Task: estimate the HSE06 result for B5NPSb3 (space group Cm) (remark: doubtful: it includes the strain energy of another functional's geometry).
Answer: formation energy 0.3 eV/atom

Task: estimate the PET-OMat-S (machine-learned potential) result for Au2AgCo2Zn2 (space group C2/m).
Answer: formation energy 0.0 eV/atom

Q: What does rev-vdW-DF2 give for Ge5S3Se6Te (space group P3m1)?
A: The formation energy is -0.2 eV/atom.

Q: What does SevenNet-0 (machine-learned potential) give for CdO2Sn (space group P21/m)?
A: The formation energy is -1.1 eV/atom.

Task: estimate the HSE06 result for PbMgZnSe3 (space group P3m1).
Answer: formation energy -0.8 eV/atom

Task: estimate the PET-MAD-S 1.6 (machine-learned potential) result for zinc-blende SeZn (initially cubic ZB).
Answer: formation energy -0.9 eV/atom
When it is measured, the formation enthalpy is -163 kJ/mol (298 K).

Q: What does r2SCAN give for AlGaNi2Sn (space group P2/m)?
A: The formation energy is -0.4 eV/atom.

Q: What does rSCAN give for Br3Cl4Cs4IPb2 (space group Amm2) (remark: doubtful: it includes the strain energy of another functional's geometry)?
A: The formation energy is -1.8 eV/atom.

Q: What does MACE-MPA-0 (machine-learned potential) give for BrCl4Cs2ITi (space group I4mm)?
A: The formation energy is -1.8 eV/atom.

Task: estimate the SCAN+rVV10 result for AgAu2Pd7Sn2 (space group Cm) (remark: doubtful: it includes the strain energy of another functional's geometry).
Answer: formation energy -0.3 eV/atom

Task: estimate the PBEsol result for Co7Ge (space group Fm-3m).
Answer: formation energy 0.0 eV/atom

Task: estimate the PET-OMat-S (machine-learned potential) result for Cr3Pd5Pt2 (space group P4/mmm).
Answer: formation energy 0.0 eV/atom

Q: What does r2SCAN give for In4Sb2SeSn (space group I-42m)?
A: The formation energy is -0.3 eV/atom.

Task: estimate the PET-OMat-S+D3(BJ) (machine-learned potential) result for BrCa4HP2 (space group R-3m).
Answer: formation energy -1.3 eV/atom

Q: What does r2SCAN give for C3Ge3Pb4 (space group R3m)?
A: The formation energy is 0.7 eV/atom.

Q: What does PBEsol give for AsCs2F6Rb (space group Fm-3m)?
A: The formation energy is -2.5 eV/atom.